| Compound | Symmetry | Case | Theory | Result |
|---|---|---|---|---|
| Al<sub>2</sub>NbRu<sub>6</sub>Ti<sub>3</sub> | C2/m, #12 | - | PET-OMat-S (machine-learned potential) | shear modulus (VRH average) 104.0 GPa; modulus of elasticity (Hill average) 267.2 GPa; largest normal-mode wavenumber at the simulation cell's Brillouin-zone center 316.9 cm⁻¹; ΔE<sub>mix</sub> vs. P4/mmm TiNbRu<sub>2</sub> and P4/mmm TiAlRu<sub>2</sub> -60.57 meV per atom; VRH Poisson's ratio 0.285; longitudinal sound velocity v<sub>l</sub> (polycrystalline) 6.362 km/s |
| AgAu<sub>4</sub>Sn<sub>3</sub> | Pmm2, #25 | -2% strain applied along the [001] axis | r²SCAN | theoretical band gap 0.00 eV |